When a parallel bilayer of GaSe-type AlS on PtS2 in AbC AbbA stacking (sites lettered from the bottom, anions in capitals, strained to a common lattice) is calculated with optB86b-vdW (remark: not checked against measurements), the valence band edge referenced to the upper vacuum level is -5.981 eV and the E_CBM − E_vac (top side) is -4.470 eV.
We ran r2SCAN+rVV10 on 4-layer GaSe with AbbA CaaC AbbA BccB stacking (stacking listed bottom to top, anions in uppercase) (remark: not checked against measurements) and found that its VBM relative to the vacuum level above (at 0.07 of the way from Γ to K) is -5.510 eV, its proportion of the valence-band-edge state localised in layer 1 from the bottom is 14 %, its proportion of the valence-band-edge state localised in layer 2 from the bottom is 35 %, its proportion of the valence-band-edge state localised in layer 3 from the bottom is 36 %, its proportion of the valence-band-edge state localised in layer 4 from the bottom is 15 % and its conduction band minimum at Γ relative to the top vacuum level is -3.798 eV.
When a bilayer of H-WSTe (S-W-Te from the bottom) in AbA CaC stacking (stacking listed bottom to top, anions in uppercase) is calculated with HSE06 on r2SCAN+rVV10 geometries (remark: not checked against measurements), the E_v(Γ) vs. top-surface vacuum level is -3.182 eV, the proportion of the valence-band-edge state localised in layer 1 from the bottom is 98 %, the proportion of the valence-band-edge state localised in layer 2 from the bottom is 2 %, the conduction band minimum at K relative to the top vacuum level is -2.910 eV, the wavefunction weight on layer 1 from the bottom at the conduction band edge E_c is 0.00 % and the wavefunction weight on layer 2 from the bottom at the conduction band edge E_c is 100 %.
When bilayer ZnBr2 in the CdI2 structure, parallel, AbC BcA stacked (stacking listed bottom to top, anions in uppercase) is calculated with r2SCAN+rVV10 (remark: not checked against measurements), the valence band edge position E_V relative to E_vac above the slab (at 0.24 of the path from Γ to M) is -7.322 eV, the proportion of the valence-band-edge state localised in layer 1 from the bottom is 50 %, the proportion of the valence-band-edge state localised in layer 2 from the bottom is 50 %, the conduction band minimum at M relative to the top vacuum level is -3.478 eV, the wavefunction weight on layer 1 from the bottom at the conduction band edge E_c is 50 % and the wavefunction weight on layer 2 from the bottom at the conduction band edge E_c is 50 %.
When a ZrS2 monolayer on a polar CuInP2Se6 monolayer (commensurate √3×√3/1×1 stack, 30° relative rotation, matching strain applied to the polar layer, its dipole moment directed towards ZrS2, which faces its copper side) is calculated with rev-vdW-DF2 with spin-orbit coupling (remark: not checked against measurements; rough, as the gap is nearly or fully closed), the E_V − E_vac(top) at Γ in the supercell's folded Brillouin zone is -5.576 eV, the proportion of the valence-band-edge state localised in layer 1 from the bottom is 100 %, the proportion of the valence-band-edge state localised in layer 2 from the bottom is 0.00 %, the conduction-band minimum referenced to the vacuum level above the slab, at M (folded supercell BZ) is -5.495 eV, the wavefunction weight on layer 1 from the bottom at the conduction band edge E_c is 3 % and the wavefunction weight on layer 2 from the bottom at the conduction band edge E_c is 97 %.
We ran rev-vdW-DF2 on a bilayer of GaSe-type Ga2SSe (Se-Ga-Ga-S from the bottom) on GaSe in AbbA CbbC stacking (atomic planes listed from the bottom, A/B/C for anions, layers strained to share one in-plane unit cell) (remark: not checked against measurements) and found that its valence band edge referenced to the upper vacuum level is -5.974 eV and its E_CBM − E_vac (top side) is -4.510 eV.
When a 6-layer stack of BN in Ab Bc Ca Ab Bc Ab stacking (sites lettered from the bottom, anions in capitals) is calculated with rev-vdW-DF2 with spin-orbit coupling (remark: not checked against measurements), the E_VBM(K) − E_vac (top side) is -5.613 eV, the proportion of the valence-band-edge state localised in layer 1 from the bottom is 100 %, the proportion of the valence-band-edge state localised in layer 2 from the bottom is 0.00 %, the proportion of the valence-band-edge state localised in layer 3 from the bottom is 0.00 %, the proportion of the valence-band-edge state localised in layer 4 from the bottom is 0.00 % and the proportion of the valence-band-edge state localised in layer 5 from the bottom is 0.00 %.
We ran rev-vdW-DF2 with spin-orbit coupling on monolayer boron phosphide on a polar monolayer of CuInP2Se6 (2×2 on 1×1 cells, the polar layer strained to fit, the polar layer's dipole towards boron phosphide, which lies on its side with the Cu) (remark: not checked against measurements) and found that its valence band maximum relative to the vacuum above, at K in the supercell's folded zone is -5.318 eV, its proportion of the valence-band-edge state localised in layer 1 from the bottom is 16 %, its proportion of the valence-band-edge state localised in layer 2 from the bottom is 84 %, its conduction-band minimum (CBM) at Γ in the folded zone, measured from the upper vacuum level is -4.503 eV, its wavefunction weight on layer 1 from the bottom at the conduction band edge E_c is 98 % and its wavefunction weight on layer 2 from the bottom at the conduction band edge E_c is 2 %.
We ran rev-vdW-DF2 on a WSe2 monolayer on a polar CuBiP2Se6 monolayer ((2×2) on (1×1), polar sheet strained to be commensurate, its out-of-plane polarisation away from the WSe2 stacked on its non-Cu side) (remark: not checked against measurements) and found that its valence band edge referenced to the upper vacuum level is -5.327 eV and its E_CBM − E_vac (top side) is -4.798 eV.
We ran rev-vdW-DF2 on a vertically stacked bilayer of PtSSe over HfS2 (PtSSe ordered Se-Pt-S from below) in AbC BcA stacking (atomic planes listed from the bottom, A/B/C for anions, layers strained to share one in-plane unit cell) (remark: not checked against measurements) and found that its valence band edge referenced to the upper vacuum level is -6.558 eV and its E_CBM − E_vac (top side) is -6.012 eV.
We ran LDA on a parallel bilayer of H-WTe2 on GaS in AbbA CaC stacking (atomic planes listed from the bottom, A/B/C for anions, layers strained to share one in-plane unit cell) (remark: not checked against measurements) and found that its valence band edge referenced to the upper vacuum level is -5.019 eV and its E_CBM − E_vac (top side) is -3.959 eV.
We ran optB86b-vdW on a bilayer of α-In2Se3-type In2Te3 (fourfold side down) in AbBcA CaAbC stacking (sites lettered from the bottom, anions in capitals) (remark: not checked against measurements; rough, as the gap is nearly or fully closed; a layer's own planes slip at some shifts, so it may keep its form only by symmetry) and found that its valence band edge referenced to the upper vacuum level is -5.598 eV and its E_CBM − E_vac (top side) is -5.551 eV.
We ran r²SCAN on a monolayer of SnS-type Ge2STe whose upper sublayer holds Ge and S and whose lower sublayer holds Ge and Te (optimized from a polar starting geometry) (remark: not checked against measurements; another form is lower than the polar one) and found that its valence band edge referenced to the upper vacuum level is -4.758 eV and its E_CBM − E_vac (top side) is -3.362 eV.
We ran LDA on one monolayer of SnGeS2 in the SnS structure type, oriented with Ge,S above and Sn,S below (optimized from a polar starting geometry) (remark: not checked against measurements) and found that its valence band edge referenced to the upper vacuum level is -5.012 eV and its E_CBM − E_vac (top side) is -3.773 eV.
When an antiparallel bilayer of GaSe-type AlTe in AbbA BaaB stacking (sites lettered from the bottom, anions in capitals) is calculated with r2SCAN+rVV10 (remark: not checked against measurements), the VBM relative to the vacuum level above (at 0.12 of the way from Γ to K) is -5.253 eV, the proportion of the valence-band-edge state localised in layer 1 from the bottom is 50 %, the proportion of the valence-band-edge state localised in layer 2 from the bottom is 50 %, the conduction band minimum at K relative to the top vacuum level is -3.645 eV, the wavefunction weight on layer 1 from the bottom at the conduction band edge E_c is 50 % and the wavefunction weight on layer 2 from the bottom at the conduction band edge E_c is 50 %.
When bilayer PbCl2 in the CdI2 structure, parallel, AbC BcA stacked (stacking listed bottom to top, anions in uppercase) is calculated with r2SCAN+rVV10 (remark: not checked against measurements), the VBM relative to the vacuum level above (at 0.88 of the way from Γ to K) is -7.555 eV, the proportion of the valence-band-edge state localised in layer 1 from the bottom is 50 %, the proportion of the valence-band-edge state localised in layer 2 from the bottom is 50 %, the conduction band minimum at Γ relative to the top vacuum level is -4.098 eV, the wavefunction weight on layer 1 from the bottom at the conduction band edge E_c is 50 % and the wavefunction weight on layer 2 from the bottom at the conduction band edge E_c is 50 %.
We ran LDA on a bilayer of GaSe-type GaInS2 (S-In-Ga-S from the bottom) on ZrS2 in AbC BaaB stacking (atomic planes listed from the bottom, A/B/C for anions, layers strained to share one in-plane unit cell) (remark: not checked against measurements) and found that its valence band edge referenced to the upper vacuum level is -6.138 eV and its E_CBM − E_vac (top side) is -5.181 eV.
We ran r2SCAN+rVV10 on a Janus H-MoSTe monolayer (Te-Mo-S, S facing up) on a single MoSe2 layer in AbA CaC registry (atomic planes listed from the bottom, A/B/C for anions, layers strained to share one in-plane unit cell) (remark: not checked against measurements) and found that its E_v(Γ) vs. top-surface vacuum level is -6.122 eV, its proportion of the valence-band-edge state localised in layer 1 from the bottom is 2 %, its proportion of the valence-band-edge state localised in layer 2 from the bottom is 98 %, its conduction band minimum at K relative to the top vacuum level is -5.471 eV, its wavefunction weight on layer 1 from the bottom at the conduction band edge E_c is 100 % and its wavefunction weight on layer 2 from the bottom at the conduction band edge E_c is 0.00 %.
When a vdW heterobilayer (top layer MgCl2, bottom layer PtS2, 0° twist, AbC BcA stacking) (atomic planes listed from the bottom, A/B/C for anions, layers strained to share one in-plane unit cell) is calculated with optB86b-vdW (remark: not checked against measurements), the valence band edge referenced to the upper vacuum level is -6.363 eV and the E_CBM − E_vac (top side) is -4.627 eV.
When AbBcA BaCcB-stacked bilayer Ga2Te3 (α-In2Se3 structure) with the tetrahedral sides facing outward (stacking listed bottom to top, anions in uppercase) is calculated with optB86b-vdW (remark: not checked against measurements; rough, as the gap is nearly or fully closed; a layer's own planes slip at some shifts, so it may keep its form only by symmetry), the valence band edge referenced to the upper vacuum level is -4.447 eV and the E_CBM − E_vac (top side) is -4.469 eV.
When SnS-structured monolayer SiS (optimized from a polar starting geometry) is calculated with PBEsol (remark: not checked against measurements; another form is lower than the polar one), the valence band edge referenced to the upper vacuum level is -5.310 eV and the E_CBM − E_vac (top side) is -4.138 eV.
When a parallel bilayer of GaSe-type InTe in AbbA BccB stacking (stacking listed bottom to top, anions in uppercase) is calculated with LDA (remark: not checked against measurements), the valence band edge referenced to the upper vacuum level is -5.188 eV and the E_CBM − E_vac (top side) is -4.231 eV.
When a bilayer of GaSe-type Ga2SSe (S-Ga-Ga-Se from the bottom) on GaS in AbbA CbbC stacking (sites lettered from the bottom, anions in capitals, strained to a common lattice) is calculated with rev-vdW-DF2 with spin-orbit coupling (remark: not checked against measurements), the VBM relative to the vacuum level above (at 0.14 of the way from Γ to K) is -5.803 eV, the proportion of the valence-band-edge state localised in layer 1 from the bottom is 49 %, the proportion of the valence-band-edge state localised in layer 2 from the bottom is 51 %, the conduction band minimum at Γ relative to the top vacuum level is -4.005 eV, the wavefunction weight on layer 1 from the bottom at the conduction band edge E_c is 69 % and the wavefunction weight on layer 2 from the bottom at the conduction band edge E_c is 31 %.
We ran rev-vdW-DF2 on an AbC AbC parallel bilayer of CdI2-structured PbBr2 (stacking listed bottom to top, anions in uppercase) (remark: not checked against measurements) and found that its valence band edge referenced to the upper vacuum level is -7.058 eV and its E_CBM − E_vac (top side) is -4.468 eV.